First-principles data

isolated neutral K–Hg atom pair, for the lowest-energy unrestricted determinant found by scalar-relativistic r²SCAN => ⟨S²⟩ value at R = 2.2 Å 0.75, ⟨S²⟩ value at R = 2.4 Å 0.75, ⟨S²⟩ value at R = 2.6 Å 0.75, ⟨S²⟩ value at R = 2.8 Å 0.75, ⟨S²⟩ value at R = 3 Å 0.75, ⟨S²⟩ value at R = 3.25 Å 0.75
Hf0.5Zr0.5O2:Dy (Pca2₁, 12.5% cation-site substitution, 3.12% of O sites vacant for charge balance), zero pressure, one Hf14Zr14Dy4O62 SQS by r²SCAN+rVV10 => density (ρ) 8.205 g/cm3, effective frequency of the polar lattice vibrations 286 cm⁻¹
wurtzite GaN alloyed with La at 8.33% of the cation sites, (0001)-oriented film at +2% biaxial strain, single Ga44La4N48 special quasirandom structure, monodomain by r²SCAN+rVV10 (remark: not checked against measurements) => stiffness coefficient C11 277 GPa, stiffness coefficient C12 106 GPa, stiffness coefficient C13 94 GPa, stiffness coefficient C33 311 GPa, stiffness coefficient C44 84 GPa
Fd-3m Ge_(1−x)P_x with x = 1.56% (6.8×10²⁰ substitutional P atoms per cm³), periodic charge-neutral doping, pristine r2SCAN lattice constants, SOC not included, using the L-valley conduction band edge by r²SCAN (remark: not checked against measurements; the sampled k-points may miss some valleys) => EF − EC (undoped host with the same number of electrons in jellium) 0.410 eV
zinc-blende AlP (F-43m), As on Al's site, charge +2, no free-carrier scattering, 1e20 defects/cm³ by HSE06 (partly with r²SCAN force constants) + T-matrix and Boltzmann transport (remark: the same calculation in r2SCAN missed its lab check on dopants that give free carriers) => κL (300 K, defect mass perturbation only) 60.9 W m⁻¹ K⁻¹
a free-standing (100) film of 10 cation layers cut from rutile (P42/mnm) TiO2, bare by r²SCAN+rVV10 (remark: not checked against measurements; these methods wrongly put other TiO2 phases below rutile) => formation energy from the bulk rutile polymorph (P42/mnm) 197.5 meV per cation
amorphous In-Ga-Zn oxide (In:Ga:Zn = 2:1:1), In atom (bonded to 5 O; to 6 O without the defect; 3.25 Å from the defect) at interstitial H (charge -1; as H on metal; nearest metals In at 1.7 Å, In at 2.1 Å, Zn at 2.5 Å, In at 3.2 Å and In at 3.4 Å) by r²SCAN (remark: not checked against measurements; a learned potential made the glass; usually not the lowest form at this charge; includes a lasting rearrangement of the glass; without the cell's charged background, about 0.2 eV higher per unit of positive charge; with the core hole its sign may differ) => initial-state In 1s core-level binding energy shift relative to the In average in the defect-free film -0.01 eV, ΔEB(In 1s, initial state) with respect to the same site in the defect-free cell -0.19 eV
solid W(C7H7O2)(allyl)(CO)2 (C7H7O2 has SMILES COC([O-])=C1C=CC=C1), molecular crystal, sp. gr. C2/c, Z(primitive) = 4, assumed isotypic with the Mo analogue by PBE0-D4//rev-vdW-DF2 (remark: the same calculation in rev-vdW-DF2 missed its lab check on differences between like compounds) => sublimation energy at 0 K without ZPE 114.3 kJ/mol, sublimation enthalpy at 298 K, estimated as the static lattice energy magnitude minus 2RT 109.4 kJ/mol, D4 dispersion correction to the static sublimation energy 102.3 kJ/mol
TaN (Fm-3m, #225), H randomly substituted for N, N-site fraction 12%, overall site fraction 5.8/100 by PBEsol (remark: the perfect host distorts too) => minimum interatomic distance r_min for H-H pairs 2.88 angstrom, minimum H–N nearest-neighbor distance 2.95 angstrom, minimum H–Ta nearest-neighbor distance 2.01 angstrom, minimum interatomic distance r_min for N-N pairs 2.78 angstrom, minimum N–Ta nearest-neighbor distance 2.09 angstrom, minimum interatomic distance r_min for Ta-Ta pairs 2.77 angstrom
OH-terminated amorphous HfO2 (6.7 OH nm⁻²), reaction O-[C6H11]* + Ru(EtCp)2 → O-Ru(EtCp)* + [C6H11]EtCp (Ru(EtCp)2 = bis(ethylcyclopentadienyl)ruthenium) at a full inhibitor layer of 3-hexyne (bound by hexyne + H* → C6H11*; 2.5 per nm²), 1.19 nm² surface unit cell by rev-vdW-DF2//r²SCAN+rVV10 (remark: not checked against measurements; one patch of a glass that a learned potential made; the separated products may be too high) => overall energy change of reaction from isolated reactants to isolated products 2.57 eV
InGaZnO4 (amorphous, OH-terminated, rearranged) with F substituted for OH at an areal density of 3.4 nm⁻², reaction OH(surface) + 1/2 F2(g) → F(surface) + 1/2 O2(g) + 1/2 H2(g), surface unit cell of 1.16 nm² by r²SCAN+rVV10 (remark: not checked against measurements; one patch of a glass that a learned potential made) => mean energy change of the reaction on going from zero to this coverage -0.57 eV
gas-phase reaction SiH2Cl2 → SiCl2 + H2 by ωB97M-V//PBE0-D3(BJ) (remark: not checked against measurements) => ΔH_rxn at 298 K 140.0 kJ/mol
GaN(10-10) slab with 1.0 HCl per nm² adsorbed on its originally bare surface, surface unit cell of 0.99 nm² by rev-vdW-DF2//r²SCAN+rVV10 => ΔV_vac relative to the unmodified surface, referenced to the bulk-like potential in the slab interior 0.42 eV
the aqueous oxidation of the Si-Si bond of Si(OH)F2-SiH3 (a cluster model of silicon) by HO2⁻, 3 further explicit waters, etchant at 1 mol/L, multistep oxidation by ωB97M-V/C-PCM//B3LYP-D4 (remark: this method missed its lab check) => relative Gibbs energy of the pre-reactive complex (25 °C, separated reactants as zero) -35.7 kJ/mol, ΔG(separated reactants → TS1) for Si-O formation with 2 H transfers at 25 °C -1.4 kJ/mol, G_rel of the intermediate (adduct, 25 °C, separated reactants as reference) -46.8 kJ/mol, Gibbs free energy of TS2 (Si–O formation, Si–Si and O–O cleavage, H transfer) relative to the separated reactants at 25 °C -16.7 kJ/mol, relative free energy of the product complex (PC) at 25 °C, with the sum of the isolated reactants set to zero -597.8 kJ/mol
solid Rh(C6H10)(C5H5) (C6H10 has SMILES C=C(C)C(=C)C), molecular crystal, space group P21/c, 4 formula units per primitive cell, hypothetical packing copied from the Co analogue by PBE0-D4//rev-vdW-DF2 (remark: the same calculation in rev-vdW-DF2 missed its lab check on differences between like compounds) => sublimation energy at 0 K without ZPE 84.7 kJ/mol, sublimation enthalpy at 298 K, estimated as the static lattice energy magnitude minus 2RT 79.7 kJ/mol, D4 dispersion correction to the static sublimation energy 89.2 kJ/mol
Al3Sc (Pm-3m, #221), Al_Sc–V_Sc defect complex by r²SCAN (remark: this method missed its lab check on diffusion in compounds) => migration barrier Em 3.61 eV, sum of defect formation energy and migration barrier, stoichiometric crystal at 300 °C 6.69 eV, diffusion barrier with the lowest metastable state along the pathway as the energy zero 2.22 eV
Cl in place of one Ti atom 4.2 Å below the Si-terminated C49-TiSi2(021) surface, axes a < c < b, Cl relaxes off the site by r²SCAN+rVV10 on rescaled rev-vdW-DF2 geometries (remark: the same calculation in rev-vdW-DF2 missed its lab check on pure metals; the real surface would probably be partly covered by its own adatoms; reference state: a host atom moved far off its site) => segregation energy E_seg with respect to the same type of site at a depth of 4.5 Å (negative if this site is favoured) 0.95 eV
Ag in place of one Cu atom 2.1 Å below the Cu(111) surface by rev-vdW-DF2 => height h of Ag above the top atoms of the bare surface -2.02 angstrom, distance of Ag from the ideal lattice position 0.04 angstrom, nearest Ag–Cu separation 2.59 angstrom, AIM atomic charge q_Ag -0.16 e, max. host atom displacement 0.12 angstrom
BOC(CF3)(CHC(CF3)(O)) adsorbed on Rh(111) by RPBE//rev-vdW-DF2 (remark: the same calculation in rev-vdW-DF2 missed its lab check) => E_form relative to BH3, H2O, CH4, HF and H2 gases 9.91 eV
Al–CH3 bond cleavage in adsorbed Al(CH3) to give adsorbed fragments on Ru(10-15) by r²SCAN+rVV10//rev-vdW-DF2 (remark: this method puts whole depositions too far uphill) => surface reaction energy ΔE, each adsorbate in its own cell -0.42 eV
gas-phase protolysis MoOF4 + HN(CH3)2 → MoO(N(CH3)2)F3 + HF by transition-state theory with Eckart tunneling on PW6B95-D3(BJ)//ωB97X-D3(BJ) (remark: the same calculation in ωB97M-V missed its lab check on rates) => log₁₀[k∞(100 °C)/(cm³ molec⁻¹ s⁻¹)] -18.4, log₁₀[k∞(200 °C)/(cm³ molec⁻¹ s⁻¹)] -17.5, log₁₀[k∞(300 °C)/(cm³ molec⁻¹ s⁻¹)] -16.9, log₁₀[k∞(400 °C)/(cm³ molec⁻¹ s⁻¹)] -16.5
C2F4 bound to hydroxylated α-Al2O3(0001), areal density of bridging OH 15.3/nm², molecular adsorption, coverage 0.73 nm⁻² by RPBE-D3//r²SCAN+rVV10 (remark: not checked against measurements) => adsorption energy, negative when adsorption is favourable -0.35 eV
removal of CF3 from gaseous AlH2(CF3) to leave AlH2 by B2GP-PLYP-D3(BJ)//ωB97X-D3(BJ) (remark: not checked against measurements) => 0 K bond dissociation energy 3.33 eV
dissociative (e,2e) ionization of gas-phase Bi(NH2) to NH2⁺ and neutral Bi by B2GP-PLYP-D3(BJ)//ωB97X-D3(BJ) (remark: not checked against measurements) => thermochemical threshold at 0 K 13.10 eV
gas-phase reaction IrCl(CO)2 → Ir(CO)2 + Cl by PBE0-D3(BJ) (remark: not checked against measurements; spin-orbit coupling is treated only roughly) => bond dissociation enthalpy, ΔH_298 386.6 kJ/mol, ΔS_rxn at 298 K and 1 bar 119 J/(mol K)
bare W(110), reaction MoCp2H2 → MoH(C5H5)2* + H* (MoCp2H2 = bis(cyclopentadienyl)dihydridomolybdenum) at a full inhibitor layer of acetic acid (bound by AcOH → C2H3O2* + ½ H2; 7.4 per nm²), 1.48 nm² cell, gas at 10 Pa by transition-state theory on r²SCAN+rVV10 (remark: not checked against measurements; from a constrained structure, not a true saddle; the inhibitors move aside, over an unknown barrier; with estimated vibrations) => Arrhenius parameter Ea for the rate constant from the adsorbed state at 250 °C 5.25 eV, log10 of the pre-exponential factor for the reaction from the adsorbed state in s⁻¹ at 250 °C 12.2, base-10 logarithm of the unimolecular rate constant from the adsorbed state in s⁻¹ at 250 °C -38.3, log10 of the reaction probability per surface collision at 250 °C -51.5
Pd lattice-matched in-plane to an Os(0001) substrate by RPBE (remark: the same calculation in r2SCAN+rVV10 missed its lab check on wetting; this method wrongly makes the bulk metal magnetic) => ΔEf (ML 1) per atom vs. unstrained bulk metal, negative for wetting -0.57 eV, differential formation energy per atom of monolayer 2 (reference: unstrained bulk metal) -0.04 eV, differential formation energy per atom of monolayer 3 (reference: unstrained bulk metal) 0.05 eV, Δγ = (EML/sub − E_sub − N E_bulk)/A -1.38 J/m²
amorphous In-Ga-Zn-O (In:Ga:Zn = 1:2:1), In atom (neighbours O at 2.13, 2.14, 2.17, 2.22 and 2.24 Å; nearest metal Zn at 3.18 Å; 2.02 Å from the defect) at an O vacancy (charge +2; the missing O was bonded to 2 In and 1 Ga; nearest metals Ga at 2.0 Å, In at 2.0 Å, In at 2.9 Å, In at 3.4 Å and Ga at 3.5 Å) by r²SCAN (remark: not checked against measurements; a learned potential made the glass; includes a lasting rearrangement of the glass; without the cell's charged background, about 0.2 eV higher per unit of positive charge; with the core hole its sign may differ) => initial-state In 1s core-level binding energy shift relative to the In average in the defect-free film 0.90 eV, ΔEB(In 1s, initial state) with respect to the same site in the defect-free cell 0.94 eV
clean NiSi(010) slab (Miller indices referred to the Pnma cell with b shortest), F atom (in BF2; bonded to B; one of 2 alike) of reacted BF3 (split into BF2 (on Si) and F (on Si)), coverage = 0.89/nm2 by PBEsol ΔSCF on r²SCAN+rVV10 geometries (remark: its lab check passed, but had no case like this; the thin slab distorts; the surface is metastable, as it has a lower form; other products may be lower) => binding energy Eb of the fluorine 1s level with respect to the Fermi energy after calibration to one experimental line 686.35 eV
unsupported 6-cation-layer ZrO2 (001) slab cleaved from the tetragonal P42/nmc phase, orientation given for a 3.6 × 3.6 × 5.2 Å bulk cell, each surface with 2 NH in place of 2 O per 26 Å² by r²SCAN+rVV10 (remark: not checked against measurements) => avg. bond length (cation layer no. 1 from the surface, top/bottom avg.) 2.079 angstrom, avg. bond length (cation layer no. 2 from the surface, top/bottom avg.) 2.152 angstrom, avg. bond length (cation layer no. 3 from the surface, top/bottom avg.) 2.154 angstrom
amorphous In-Ga-Zn-O (In:Ga:Zn = 3:1:2), O atom (bonded to 4 In; 3.05 Å from the defect) at interstitial H (charge -1; as H on metal; nearest metals Zn at 1.7 Å, In at 1.9 Å, Ga at 2.4 Å, Zn at 3.2 Å and In at 3.3 Å) by HSE06 on r²SCAN geometries (remark: such values missed their lab check; a learned potential made the glass; usually not the lowest form at this charge) => ¹⁷O quadrupolar coupling constant C_Q 2.51 MHz
clean TiN (100) facet, bis(ethylcyclopentadienyl)ruthenium adsorbed on a full inhibitor layer of hexamethyldisilazane (bound by SiMe3(NHSiMe3) → Si2C6H18N* + ½ H2; 1.7 per nm²), 1.78 nm² surface unit cell by transition-state theory on r²SCAN+rVV10 (remark: not checked against measurements; its electronic state is in doubt; with estimated vibrations) => Arrhenius activation energy of molecular desorption at 250 °C 0.93 eV, log10(ν_des / s⁻¹) for desorption of the intact molecule at 250 °C 18.2, log10 of the rate constant for non-dissociative desorption in s⁻¹ at 150 °C 7.1, log10 of the rate constant for non-dissociative desorption in s⁻¹ at 250 °C 9.2, log10 of the rate constant for non-dissociative desorption in s⁻¹ at 350 °C 10.7